First-principles data

We ran DFT (r2SCAN) on H interstitial in low-density amorphous InGaZnO4 (5.53 g/cm³) (average of O sites with first-shell composition Ga1Zn3) (remark: a learned potential made the glass; not checked against measurements) and found that its site energy relative to the O-site mean in charge state +1 is 0.00 eV.

We ran harmonic transition-state theory on optB88-vdW//rev-vdW-DF2 on the reaction MoH2Cp2* + O* → MoH2(Cp)* + cyclo[CH(O)CHCHCHCH]* on Mo(110) precovered with 6.8 O per nm² (1.75 nm² surface supercell) (remark: the same calculation in rev-vdW-DF2 missed its lab check on clean surfaces' barriers; the saddle has no imaginary mode on a rigid slab; the barrier may be too low, as DFT didn't follow the whole path; DFT didn't follow the whole path; may be too fast, as any rise to the separated fragments isn't counted) and found that its log10 of the site-normalized forward rate constant in s⁻¹ at unit coverages, 200 °C is -1.5, its log10 of the site-normalized forward rate constant in s⁻¹ at unit coverages, 300 °C is 1.0 and its log10 of the site-normalized forward rate constant in s⁻¹ at unit coverages, 400 °C is 2.9.

We ran LAK on r²SCAN geometries on an O atom (bonded to 1 In and 2 Ga; 2.80 Å from the defect) at interstitial H (charge +1; as a hydroxyl; nearest metals Ga at 2.5 Å, Ga at 2.5 Å, In at 2.6 Å, Ga at 2.7 Å and In at 3.1 Å) in amorphous In-Ga-Zn oxide (In:Ga:Zn = 2:2:1) (remark: such values missed their lab check; a learned potential made the glass) and found that its ¹⁷O C_Q is 4.74 MHz.

We ran DFT (r2SCAN) on W on Si's site in 4H-SiC (P63mc) (4H polytype, charge +2, on the Si site with 4 C at 1.88 to 1.89 Å, atom: C with 3 Si at 1.93 Å and 1 W at 1.96 Å, 2.0 Å from the defect) and found that its ground-state Bader charge of C is -2.25 e and its shift in the QTAIM atomic charge of C from its value in the defect-free crystal is 0.48 e.

We ran r²SCAN with a full core hole on an O atom (neighbours In at 2.08 Å (which has 5 O), In at 2.14 Å (6 O), In at 2.25 Å (6 O)) in amorphous In-Ga-Zn oxide (In:Ga:Zn = 10:1:1) (defect-free, quenched sample 4, 1 eV broadening, energy scale calibrated to ZnO's measured peak) (remark: such values missed their lab check; a learned potential made the glass) and found that its O K-edge XANES onset energy at σ = 0.25 Mb is 530.59 eV, its intensity-weighted mean energy of the O K-edge absorption (528–548 eV) is 538.29 eV, its E_peak (O K-edge XAS, peak 1 of 2) is 532.3 eV and its O K-edge NEXAFS peak energy (2nd peak out of 2) is 538.6 eV.

We ran dielectric-dependent range-separated hybrid r²SCAN on Sb on In's site in free-standing monolayer InSe and found that its stable charge state at midgap Fermi level is 0.00 e, its upper limit of the stable charge-state range is 2 e and its minimum stable charge state is -1 e.

When a neutral Sc atom interacting with a neutral Nb atom in vacuum (lowest electronic state found, head-on collision, vs. center-of-mass energy) is calculated with scalar-relativistic ωB97M-V (remark: not checked against measurements), the r_min(E = 1 eV) is 1.743 Å, the r_min(E = 3 eV) is 1.645 Å, the r_min(E = 10 eV) is 1.484 Å, the r_min(E = 30 eV) is 1.288 Å, the r_min(E = 100 eV) is 1.035 Å and the r_min(E = 300 eV) is 0.806 Å.

When N at the O position in cubic yttrium(III) oxide is calculated with DD-RSH-CAM (remark: the host's gap may be too wide; this method missed its lab check), the trap level E_t − E_v (+3/+2) is 2.41 eV, the trap depth E_c − E_t (+3/+2) is 4.67 eV, the trap level E_t − E_v (+2/0) is 2.83 eV, the trap depth E_c − E_t (+2/0) is 4.25 eV, the trap level E_t − E_v (0/−1) is 3.66 eV and the trap depth E_c − E_t (0/−1) is 3.42 eV.